First-principles data

PbSe (P63/mmc) by DFT-r2SCAN -> lowest optical phonon at the zone centre (negative if imaginary) 14.17 cm⁻¹
ordered Cd<sub>0.25</sub>Zn<sub>0.75</sub>O (Amm2) by MACE-MPA-0 (machine-learned potential) -> shear modulus (Hill average) 26.81 GPa, Young's modulus (Hill average) 74.06 GPa, Poisson's ratio (Hill average) 0.381, longitudinal speed of sound in a polycrystal 5.057 km/s, transverse speed of sound in a polycrystal 2.215 km/s, elastic Debye temperature 307.9 K
VCuSSe (Pmm2), -0.5% (001) biaxial strain by DFT (LDA) -> net moment 0.50 μB/atom
NaBH<sub>8</sub>O<sub>7</sub> (P-1), +2% (001) biaxial strain by PBE+D3(BJ) -> mean electron mass 2.44 m_e